First-principles data

* NaAgPtH6 (P312): GGA-PBEsol lowest optical phonon at the zone centre (negative if imaginary) 36.53 cm⁻¹, mean electronic relative permittivity 4.683, long-wavelength refractive index (mean over directions) 2.164, birefringence (extraordinary less ordinary index) -0.540
* Se₄Sn₂TaTe₂ (C2/m), +0.5% biaxial strain in the (001) plane: r2SCAN+D3(BJ) lowest optical phonon at the zone centre (negative if imaginary) -51.73 cm⁻¹
* NbNi2Si2 (I4/mmm): HSEsol lowest optical phonon at the zone centre (negative if imaginary) 168.2 cm⁻¹
* CdHf₂Mg₂O₈Zn (Imm2): r²SCAN lowest optical phonon at the zone centre (negative if imaginary) 76.50 cm⁻¹
* SnSi3Ge6 (Cm), +3.38% shear strain between [010] and [100]: CAM-B3LYP lowest optical phonon at the zone centre (negative if imaginary) 79.97 cm⁻¹
* Au₄Ba₂Cd₂LiZn (C222): GGA-PBEsol lowest optical phonon at the zone centre (negative if imaginary) 34.11 cm⁻¹
* Ni₂Si₂Yb (I4/mmm), +0.75% biaxial strain in the (100) plane: GGA-PBEsol lowest optical phonon at the zone centre (negative if imaginary) 129.7 cm⁻¹
* Na₂O₄Pd₃ (Immm), -2% uniaxial strain along [001]: GGA-PBEsol lowest optical phonon at the zone centre (negative if imaginary) 78.11 cm⁻¹
* α-O₂Pb, +2.4% shear strain between [001] and [100]: GGA-PBEsol lowest optical phonon at the zone centre (negative if imaginary) 77.47 cm⁻¹
* GePbPt₂Zr₂ (R3m): GGA-PBEsol lowest optical phonon at the zone centre (negative if imaginary) 74.56 cm⁻¹
* PbTe (P6₃/mmc), +1.6% uniaxial strain along [11-20], other dimensions held: HSE lowest optical phonon at the zone centre (negative if imaginary) -34.54 cm⁻¹
* CuAgCdSnSe4 (I-4): PET-OMat-S (machine-learned potential) lowest optical phonon at the zone centre (negative if imaginary) 34.67 cm⁻¹
* AlIn₂Ir₃ (P4/mmm): PET-OMAD-S (machine-learned potential) lowest optical phonon at the zone centre (negative if imaginary) 57.84 cm⁻¹
* K2MoOF5 (I4mm): HSE lowest optical phonon at the zone centre (negative if imaginary) -65.02 cm⁻¹
* CdCl₆CsTl (P312): rev-vdW-DF2 lowest optical phonon at the zone centre (negative if imaginary) 35.60 cm⁻¹
* CdNaO₄P (I-4), -3% biaxial strain in the (100) plane: GGA-PBEsol lowest optical phonon at the zone centre (negative if imaginary) 94.87 cm⁻¹, mean electronic relative permittivity 2.636, long-wavelength refractive index (mean over directions) 1.624